DFT results

hcp La [P63/mmc], -1.2% uniaxial strain along [11-20]; PBEsol; lattice constant a 3.647 Å; c-axis lattice parameter 5.988 Å; density 6.729 g/cm^3; mean transverse strain ε_trans 0.315 %; vs experimental value: unstrained La (hcp, P63/mmc): density = 6.17 g/cm³